Simulation summary

When Sc6In2BN (P4/mmm) is calculated with SevenNet-0 (machine-learned potential), the bulk modulus B is 82 GPa.